When the aqueous cleavage of the Si-N bond of Si(NH2)2F-NHSiH3 (a cluster model of silicon nitride) by F⁻ (2 further explicit waters, etchant at 1 mol/L, a second alternative to the lowest path found, associative path) is calculated with r²SCAN-D4/SMD//B3LYP-D4 (remark: this method missed its lab check; ωB97M-V's Si-N barriers are far below those from measured etch rates), the free energy of activation ΔG_act (25 °C, max. rise from reactants or any prior minimum) is 78.4 kJ/mol. We ran ωB97M-V/SMD//B3LYP-D4 on H2F3⁻ attack on cluster-modeled low-k organosilicate (Si(CH3)3-OSiH3) in water with Si-O bond rupture (3 further explicit waters, etchant at 1 mol/L, an alternative to the lowest path found, associative path) (remark: this method missed its lab check) and found that its free energy of activation ΔG_act (25 °C, max. rise from reactants or any prior minimum) is 77.4 kJ/mol. When aqueous-phase Ge–F hydrolysis of [GeF4–F]⁻ with H3O⁺ acting as the acid (3 further explicit waters, etchant at 1 mol/L, associative path) is calculated with ωB97M-V/C-PCM//B3LYP-D4 (remark: this method missed its lab check), the free energy of activation ΔG_act (25 °C, max. rise from reactants or any prior minimum) is 58.2 kJ/mol and the lg(k/s⁻¹) per bond from Eyring theory at 25 °C and c(etchant) = 1 mol/L is 2.6. We ran LC-ωPBE-D3(BJ)/SMD//B3LYP-D4 on the aqueous cleavage of the Al-O bond of [Al(OH)(H2O)4-OH2]²⁺ by water (3 further explicit waters, in pure water, water exchange) (remark: this method missed its lab check; continuum solvation is poor at so high a charge; ωB97M-V's barriers on metals are below measured ones) and found that its free energy of activation ΔG_act (25 °C, max. rise from reactants or any prior minimum) is 32.8 kJ/mol and its log10 of the reaction rate per bond in 1/s from the Eyring equation for pure water at 25 °C is 7.1. When the aqueous cleavage of the Ge-Si bond of Ge(SiH3)(OH)2-SiH3 (a cluster model of SiGe) by HF with acetic acid (3 further explicit waters, etchant at 1 mol/L, its parts already together, associative path) is calculated with LC-ωPBE-D3(BJ)/SMD//B3LYP-D4 (remark: this method missed its lab check; ωB97M-V's barriers for Ge and SiGe are far above those from measured etch rates), the free energy of activation ΔG_act (25 °C, max. rise from reactants or any prior minimum) is 150.0 kJ/mol and the log10 of the Eyring rate constant per bond (s⁻¹) at 25 °C and 1 M preassociated etchant is -13.5. We ran PBE0-D3(BJ)/SMD//B3LYP-D4 on the aqueous cleavage of the Sn-O bond of Sn(CH3)(OH)2-OSn(OH)2CH3 (a cluster model of a tin-oxo resist) by water (3 further explicit waters, in pure water, hydrolysis) (remark: this method missed its lab check; the metal has fewer neighbors than in many solids, so may react far more easily than its film; the metal may hold too few waters; ωB97M-V's barriers on metals are below measured ones; forms with a further bridge, which can be much lower, were left out) and found that its free energy of activation ΔG_act (25 °C, max. rise from reactants or any prior minimum) is 19.4 kJ/mol and its log10 of the reaction rate per bond in 1/s from the Eyring equation for pure water at 25 °C is 9.4. When the aqueous cleavage of the Si-O bond of Si(CH=CH2)(OH)2-OSiH3 (a cluster model of a low-k film or a silane's monolayer) by H3PO4 (3 further explicit waters, etchant at 1 mol/L, a second alternative to the lowest path found, associative path) is calculated with ωB97M-V/SMD//B3LYP-D4 (remark: this method missed its lab check), the free energy of activation ΔG_act (25 °C, max. rise from reactants or any prior minimum) is 93.7 kJ/mol. When the wet-etch step in which aqueous OH⁻ breaks the SiH(OH)-Si bond on a Si(100)-like edge of the H-capped Si10 cage (3 further explicit waters, etchant at 1 mol/L, an alternative to the lowest path found, direct path with no adduct) is calculated with ωB97M-V/SMD//B3LYP-D4 (remark: this method missed its lab check), the free energy of activation ΔG_act (25 °C, max. rise from reactants or any prior minimum) is 63.8 kJ/mol. When the cleavage of the Ge-H bond in GeH(GeH3)F-H (Ge cluster model) by aqueous HF2⁻ (3 further explicit waters, etchant at 1 mol/L, an alternative to the lowest path found, associative path) is calculated with PBE0-D3(BJ)/SMD//B3LYP-D4 (remark: this method missed its lab check; rough, as a constrained structure stands in for a saddle; ωB97M-V's barriers for Ge and SiGe are far above those from measured etch rates), the free energy of activation ΔG_act (25 °C, max. rise from reactants or any prior minimum) is 122.8 kJ/mol. We ran PBE0-D3(BJ)/SMD//B3LYP-D4 on the aqueous cleavage of the Si-H bond of Si(SiH3)3-H (a cluster model of silicon) by HF2⁻ (3 further explicit waters, etchant at 1 mol/L, associative path) (remark: this method missed its lab check) and found that its free energy of activation ΔG_act (25 °C, max. rise from reactants or any prior minimum) is 85.9 kJ/mol and its lg(k/s⁻¹) per bond from Eyring theory at 25 °C and c(etchant) = 1 mol/L is -2.3. We ran DLPNO-CCSD(T)/CBS//B3LYP-D4 plus ωB97M-V/SMD solvation on the aqueous cleavage of the In-N bond of [In(OH)3-NH2]⁻ (a cluster model of InN in an alkali) by F⁻ (3 further explicit waters, etchant at 1 mol/L, a path on which the metal first binds the new group) (remark: this method missed its lab check; continuum solvation is poor at so high a charge; the metal has fewer neighbors than in many solids, so may react far more easily than its film; the metal may hold too few waters; ωB97M-V's barriers on metals are below measured ones) and found that its free energy of activation ΔG_act (25 °C, max. rise from reactants or any prior minimum) is 25.7 kJ/mol and its lg(k/s⁻¹) per bond from Eyring theory at 25 °C and c(etchant) = 1 mol/L is 8.3. We ran r²SCAN-D4/SMD//B3LYP-D4 on the aqueous cleavage of the B-O bond of B(OH)2-OB(OH)2 (a cluster model of B2O3) by water (3 further explicit waters, in pure water, associative path) (remark: this method missed its lab check) and found that its free energy of activation ΔG_act (25 °C, max. rise from reactants or any prior minimum) is 43.7 kJ/mol and its log10 of the reaction rate per bond in 1/s from the Eyring equation for pure water at 25 °C is 5.1. We ran LC-ωPBE-D3(BJ)/SMD//B3LYP-D4 on the breaking of the germanium–germanium bond in Ge(GeH3)(SiH3)(OH)-GeH3 (a molecular model of SiGe) by the HF2⁻ ion in water (3 further explicit waters, etchant at 1 mol/L, direct path with no adduct) (remark: this method missed its lab check; ωB97M-V's barriers for Ge and SiGe are far above those from measured etch rates) and found that its free energy of activation ΔG_act (25 °C, max. rise from reactants or any prior minimum) is 163.0 kJ/mol and its lg(k/s⁻¹) per bond from Eyring theory at 25 °C and c(etchant) = 1 mol/L is -15.8. We ran r²SCAN-D4/SMD//B3LYP-D4 on aqueous Si-Sn scission with HF2⁻ as the etching species (SiH2(OH)-SnH3 cluster for SiGeSn) (3 further explicit waters, etchant at 1 mol/L, direct path with no adduct) (remark: this method missed its lab check) and found that its free energy of activation ΔG_act (25 °C, max. rise from reactants or any prior minimum) is 46.6 kJ/mol and its lg(k/s⁻¹) per bond from Eyring theory at 25 °C and c(etchant) = 1 mol/L is 4.6. When the Si–O bond-breaking reaction of the H2PO4⁻ anion with the silylated oxide or low-κ film model cluster Si(CH3)3-OSi(OH)3 in water (3 further explicit waters, etchant at 1 mol/L, direct path with no adduct) is calculated with r²SCAN-D4/SMD//B3LYP-D4 (remark: this method missed its lab check), the free energy of activation ΔG_act (25 °C, max. rise from reactants or any prior minimum) is 118.5 kJ/mol and the lg(k/s⁻¹) per bond from Eyring theory at 25 °C and c(etchant) = 1 mol/L is -8.0. When the aqueous cleavage of the Si-N bond of Si(OPO(OH)2)(OH)2-NHSiH3 (a cluster model of nitride in phosphoric acid) by water (helped by H3PO4) (3 further explicit waters, etchant at 1 mol/L, associative path) is calculated with ωB97M-V/C-PCM//B3LYP-D4 (remark: this method missed its lab check; ωB97M-V's Si-N barriers are far below those from measured etch rates), the free energy of activation ΔG_act (25 °C, max. rise from reactants or any prior minimum) is 23.6 kJ/mol and the lg(k/s⁻¹) per bond from Eyring theory at 25 °C and c(etchant) = 1 mol/L is 8.7. We ran r²SCAN-D4/SMD//B3LYP-D4 on the aqueous cleavage of the Si-O bond of Si(OH)3-OC2H5 (a cluster model of deposited SiO2) by F⁻ (3 further explicit waters, etchant at 1 mol/L, associative path) (remark: this method missed its lab check) and found that its free energy of activation ΔG_act (25 °C, max. rise from reactants or any prior minimum) is 62.4 kJ/mol and its lg(k/s⁻¹) per bond from Eyring theory at 25 °C and c(etchant) = 1 mol/L is 1.9. When the aqueous cleavage of the Si-Cl bond of SiCl2(OH)-Cl by F⁻ (3 further explicit waters, etchant at 1 mol/L, an alternative to the lowest path found, associative path) is calculated with ωB97M-V/C-PCM//B3LYP-D4 (remark: this method missed its lab check), the free energy of activation ΔG_act (25 °C, max. rise from reactants or any prior minimum) is 46.8 kJ/mol. When the wet-etch reaction in which aqueous HF2⁻ breaks the Si-Si bond of silicon modeled as a Si(SiH3)(OH)F-SiH3 cluster (3 further explicit waters, etchant at 1 mol/L, associative path) is calculated with PBE0-D3(BJ)/SMD//B3LYP-D4 (remark: this method missed its lab check), the free energy of activation ΔG_act (25 °C, max. rise from reactants or any prior minimum) is 55.3 kJ/mol and the lg(k/s⁻¹) per bond from Eyring theory at 25 °C and c(etchant) = 1 mol/L is 3.1. When Si(OH)3-SiH3 + H2O (aqueous Si–Si cleavage assisted by H2NCH2CH2NH2, Si cluster model) (3 further explicit waters, etchant at 1 mol/L, associative path) is calculated with PBE0-D3(BJ)/SMD//B3LYP-D4 (remark: this method missed its lab check), the free energy of activation ΔG_act (25 °C, max. rise from reactants or any prior minimum) is 57.6 kJ/mol and the lg(k/s⁻¹) per bond from Eyring theory at 25 °C and c(etchant) = 1 mol/L is 2.7. When HCl attack on a Ga(OH)2(H2O)-PH2 cluster representing GaP with Ga–P bond rupture in aqueous medium (3 further explicit waters, etchant at 1 mol/L, its parts already together, a path on which the metal first binds the new group) is calculated with DLPNO-CCSD(T)/CBS//B3LYP-D4 plus ωB97M-V/SMD solvation (remark: this method missed its lab check; the metal has fewer neighbors than in many solids, so may react far more easily than its film; the metal may hold too few waters; ωB97M-V's barriers on metals are below measured ones), the free energy of activation ΔG_act (25 °C, max. rise from reactants or any prior minimum) is 74.4 kJ/mol and the log10 of the Eyring rate constant per bond (s⁻¹) at 25 °C and 1 M preassociated etchant is -0.2. When the SiF3-NH2 + HF reaction in water (Si–N bond breaking, silicon nitride cluster model) (3 further explicit waters, etchant at 1 mol/L, associative path) is calculated with ωB97M-V/SMD//B3LYP-D4 (remark: this method missed its lab check; ωB97M-V's Si-N barriers are far below those from measured etch rates), the free energy of activation ΔG_act (25 °C, max. rise from reactants or any prior minimum) is 73.0 kJ/mol and the lg(k/s⁻¹) per bond from Eyring theory at 25 °C and c(etchant) = 1 mol/L is 0.0. We ran ωB97M-V/C-PCM//B3LYP-D4 on the aqueous Si(OH)3-OB(OH)2 + H2O reaction (Si-O cleavage, borosilicate glass cluster model) (3 further explicit waters, in pure water, associative path) (remark: this method missed its lab check) and found that its free energy of activation ΔG_act (25 °C, max. rise from reactants or any prior minimum) is 84.3 kJ/mol and its log10 of the reaction rate per bond in 1/s from the Eyring equation for pure water at 25 °C is -2.0. When the aqueous cleavage of the Si-O bond of Si(OH)2-O in the ring Si(OH)2O(SiH2O) (a cluster model of strained SiO2) by HF with H3O⁺ (3 further explicit waters, etchant at 1 mol/L, its parts already together, associative path) is calculated with DLPNO-CCSD(T)/CBS//B3LYP-D4 plus ωB97M-V/SMD solvation (remark: this method missed its lab check), the free energy of activation ΔG_act (25 °C, max. rise from reactants or any prior minimum) is 42.4 kJ/mol and the log10 of the Eyring rate constant per bond (s⁻¹) at 25 °C and 1 M preassociated etchant is 5.4.